Calculations on a Ga atom (bonded to 4 O at 1.82 to 1.90 Å) in a-InGaZnO₄ at a low density of 5.24 g/cm³ (defect-free, quenched sample 4) with r2SCAN with semicore states (remark: such values missed their lab check; a learned potential made the glass; the sign means little, as η is near 1) yield a C_Q (e²qQ/h) of ⁷¹Ga of -10.7 MHz.

With rev-vdW-DF2//r2SCAN+rVV10, we obtain for the reaction HfCp(NMe2)3 → Hf(C5H5)(NMe2)2* + NMe2* (opening one of the surface's Si-O bonds; HfCp(NMe2)3 = (cyclopentadienyl)tris(dimethylamido)hafnium) on dried amorphous SiO₂ with 1.4 × 10¹⁴ free OH/cm² and strained, exposed surface Si (1.45 nm² cell) (remark: not checked against measurements; one patch of a glass that a learned potential made; the slab has a lower form) a reaction energy with the products still adsorbed, referenced to the separated reactants of -3.41 eV.

Calculations on a Si vacancy near the interface of Si3N4 on Si(001) (9.3 Å into the Si from interface 2, at a site bonded to 4 Si) with HSE (remark: one site in one model; a nearby site is lower; a lower state of another sort isn't counted; the defect moves or rebonds away from this site; this method missed its lab check; includes rebonding) yield a vertical charge transition level above the Si VBM (charge -1 → -2) of 1.25 eV, a Franck-Condon shift in the final state of the -1 → -2 charge transition of 0.33 eV, a vertical charge transition level above the Si VBM (charge -2 → -1) of 0.70 eV, a Franck-Condon shift in the final state of the -2 → -1 charge transition of 0.22 eV and a ΔQ = (Σ m_i ΔR_i²)^½ between charge states -1 and -2 of 3.0 amu^½ Å.

Calculations on the gas-phase reaction NI → N + I with ωB97M(2)//PBE0-D3(BJ) (remark: not checked against measurements) yield a DH_298 (bond dissociation enthalpy) of 148.5 kJ mol⁻¹.

Calculations on the reaction W(C₂H₄)(CO)₅(g) → W(CO)₅(g) + C₂H₄(g) with B2GP-PLYP-D3(BJ)//ωB97X-D3(BJ) (remark: not checked against measurements) yield a BDE at 0 K of 1.50 eV.

Calculations on a surface Mo atom (bonded to 2 O and 10 Mo, and to O of the adsorbate; 1.1 Å below the adsorbate-free surface's top heavy atom) beside intact adsorbed OH on Mo(110)-(2×1)-O (θ = 1/2, 3-fold hollow sites) (coverage 0.89 per nm²) with r2SCAN+rVV10 yield a shortest Mo–O bond length of 2.04 angstrom, a d_max(Mo–O) of 2.06 angstrom, a smallest bonded Mo–Mo distance of 2.68 angstrom, a max. Mo-Mo bond distance of 3.17 angstrom and a surface–adsorbate Mo–O bond length of 2.24 angstrom.

With optB88-vdW//r2SCAN+rVV10, we obtain for the reaction Hf(NMe2)4 → Hf(NMe2)3* + NMe2* (Hf(NMe2)4 = tetrakis(dimethylamido)hafnium) at a full inhibitor layer of butanethiol (bound by BuSH → C4H9S* + ½ H2; 6.1 per nm²), less one molecule per cell, on clean Cu(111) surface (1.48 nm² cell) (remark: not checked against measurements; a surface atom is drawn up, over an unknown barrier; from a constrained structure, not a true saddle; its electronic state is in doubt) a TS energy relative to separated reactants of 2.98 eV and an energy barrier with respect to the adsorbed state of 3.92 eV.

With HSE06 ΔSCF on r2SCAN+rVV10 geometries, we obtain for a surface O atom (bonded to 2 Hf, and to Al of the adsorbate; accepting an H bond from O; 0.6 Å below the adsorbate-free surface's top heavy atom) beside intact adsorbed AlEt3 on hydroxylated monoclinic HfO₂(1̄11) surface (2.3 terminal OH/nm², 2.3 bridging OH/nm²) (coverage 0.76 per nm²) (remark: its lab check passed, but had no case like this; a bond of the surface opens) an E_B(O 1s) (adsorbate-free surface E_vac = 0, calibrated to one experimental line) of 535.28 eV and an O 1s binding energy shift relative to the substrate peak of 0.09 eV.

With RPBE ΔSCF on r2SCAN+rVV10 geometries, we obtain for a C atom (in C2H6N; bonded to 3 H and N; one of 2 alike) of reacted Ta(NMe2)5 (split into C8H24N4Ta (on W) and C2H6N (on W)) on clean W(110) surface (coverage 0.88 per nm²) (remark: not checked against measurements; other products may be lower) a C 1s XPS chemical shift vs. C bonded to 3 H and N in gas-phase Ta[N(CH3)2]5 (adsorbate-free surface work function added) of -0.54 eV.

Calculations on the addition reaction MoO₂Cl₂ + HCHO → Mo(HCOO)(OH)Cl₂ in the gas phase with ωB97X-D3(BJ) yield a transition-state entropy at 298 K and 1 bar (relative to the separated reactants, triplet path, step 2 of 2) of -147.7 J/(mol K) and a zero-point contribution to the transition-state enthalpy (relative to the separated reactants, triplet path, step 2 of 2) of -6.6 kJ/mol.

Calculations on wurtzite Al₀.₈₃Sc₀.₁₇N alloyed with Gd at 4.17% of the cation sites (stress-free, one quasi-random Al38Sc8Gd2N48 cell, uniform polarization reversal through the layered hexagonal structure) with DFT-LDA (remark: the same calculation in r2SCAN+rVV10 missed its lab check; real films switch at far lower fields) yield an intrinsic coercive field for forward switching, from the steepest slope of the energy path of 17.9 MV/cm and an E_c (intrinsic, max. path slope, backward) of 17.9 MV/cm.

With r²SCAN, we obtain for slip by 1/2[1-10] on (111) in GaSb in F-43m (in the shuffle set, with 10×10²⁰ free holes per cm³) a magnitude of the slip vector of 4.336 angstrom.

With ωB97M-V/SMD//B3LYP-D4, we obtain for the attack of HF in water that breaks the Ge-Ge bond of Ge(GeH₃)(SiH₃)(OH)-GeH₃ (a model cluster for SiGe) (3 further explicit waters, etchant at 1 mol/L, an alternative to the lowest path found, direct path with no adduct) (remark: this method missed its lab check; rough, as a constrained structure stands in for a saddle; ωB97M-V's barriers for Ge and SiGe are far above those from measured etch rates) a ΔG‡ at 25 °C (maximum rise in G from the reactants or any prior minimum) of 136.9 kJ mol⁻¹.

With B2GP-PLYP-D3(BJ)//ωB97X-D3(BJ), we obtain for the gas-phase DEA channel IrH(PF₃)₃ + e⁻ → IrH(PF₃)₂⁻ + PF₃ (remark: not checked against measurements) a reaction threshold energy from thermochemistry at 0 K of 0.11 eV.

Calculations on ZrCl₄(ads) on TiN(111) with NH termination, one NH on every next nitrogen lattice site (coverage 1.08 per nm², intact) with vdW-DF2 (remark: not checked against measurements; an idealized termination) yield an E_ads (negative for stable adsorption) of -0.67 eV.

With optB88-vdW//rev-vdW-DF2, we obtain for the (101) surface of RhSi in Pnma (outer planes as cut: Si/Si/Si/Si at depths of 0.0/0.5/1.6/2.0 Å, axes: 5.6 × 3.1 × 6.4 Å) (remark: not checked against measurements; the surface reconstructs far from this termination) a WF of 4.93 eV.

Calculations on Si-substituted Pca2₁ HfO₂, 6.25% of cation sites (clamped to the polar phase's (001) plane at -2% biaxial strain, in its own lowest orientation, one quasi-random Hf30Si2O64 cell) with r2SCAN+rVV10 yield a Bader charge of Si (average) of 3.29 e, a Bader charge of Hf (average) of 2.73 e and a Bader charge of O (average) of -1.38 e.

Calculations on the gas-phase dissociative electron attachment e⁻ + AlMe(vinyl) → AlMe + C2H3⁻ with B2GP-PLYP-D3(BJ)//ωB97X-D3(BJ) (remark: not checked against measurements) yield a reaction threshold energy from thermochemistry at 0 K of 1.68 eV.

Calculations on Zn(C₂H₅)* + RuF₅* → Zn(C₂H₅)F* + RuF₄* on Ru(0001) with RPBE//rev-vdW-DF2 (remark: this method puts whole depositions too far uphill) yield a reaction energy at infinite separation of the adsorbed species of -0.04 eV.

Calculations on cobalt on a lattice site (CoGe) in germanium (Ge) (net spin 0 μB at charge +1 and 1 μB at charge 0) with DD-r2SCAN (remark: may be a broken-symmetry spin state; one charge would lose its carrier to a band; this level is far from its measurements; such barriers missed their lab check, and real ones can be far lower) yield a classical hole-capture energy barrier from the crossing of the configuration-coordinate curves, initial charge 0 of 0.67 eV and a hole capture barrier from Marcus theory (initial charge state 0) of 0.71 eV.

With ωB97M-V//r2SCAN+rVV10, we obtain for the reaction C3H9Si* + H2O → C3H10OSi + H* at a full inhibitor layer of (dimethylamino)trimethylsilane (bound by SiMe3(NMe2) + H* → SiC3H9* + C2H7N; 2.7 per nm²) on OH-terminated a-MoO₃ (4.1 OH/nm²) as a model for molybdenum native oxide (1.46 nm² cell) (remark: r2SCAN+rVV10 missed its lab check on layers' densities and losses; one patch of a glass that a learned potential made) a reaction energy with the products still adsorbed, referenced to the separated reactants of -0.20 eV, an E(separated products) − E(separated reactants) of 0.54 eV and a ΔE_des (gaseous product) of 0.73 eV.

With optB86b-vdW on r2SCAN geometries, we obtain for gold on the aluminum site (AuAl) in nickel monoaluminide (NiAl) in Pm3̄m, cubic (rich limits set by the pure elements or spontaneous vacancies, ignoring other compounds) (remark: not checked against measurements) a solution energy of Au under Ni-rich conditions, relative to bulk Au of -0.01 eV and a solution energy of Au under Al-rich conditions, relative to bulk Au of 1.05 eV.

With HSE06 ΔSCF on r2SCAN geometries, we obtain for an In atom (neighbours O at 2.07, 2.07, 2.13, 2.18 and 2.20 Å; nearest metal Zn at 3.08 Å) in amorphous indium gallium zinc oxide with an atomic ratio of In:Ga:Zn = 2:1:2 (defect-free, quenched sample 4) (remark: not checked against measurements; a learned potential made the glass) an In 3d BE shift vs. mean In BE of the defect-free film of 0.21 eV.

With r2SCAN + transition-state theory with r2SCAN vibrations, we obtain for Hf2Si in I4/mcm (0.2 at.% excess Si) (remark: this method missed its lab check on diffusion in compounds; a lower path may exist) a local Arrhenius slope −k_B ∂ln D/∂(1/T) at 300 °C for net-transport, non-tracer D of whole formula units within the basal plane of 5.08 eV, a log10 of the mass-transport (not tracer) diffusion coefficient of whole formula units in cm²/s at 100 °C in the basal plane of -69.8, a log10 of the mass-transport (not tracer) diffusion coefficient of whole formula units in cm²/s at 300 °C in the basal plane of -45.9, a log10 of the mass-transport (not tracer) diffusion coefficient of whole formula units in cm²/s at 400 °C in the basal plane of -39.2, a D_0,⟂c(formula unit), net transport, not tracer of 0.06 cm²/s and a basal-plane activation volume for net diffusive transport of whole formula units (not tracer diffusion) of 1.06 atomic volumes.